* an N vacancy with added Cl near the interface of Si3N4 on the polar faces of Al0.25Ga0.75N, 1.4 Å into the Al0.25Ga0.75N from interface 1, the metal face, (0001), of Al0.25Ga0.75N against Si3N4: HISS (remark: one site in one model; shallow levels aren't counted) stable charge across the gap of Al0.25Ga0.75N 2 e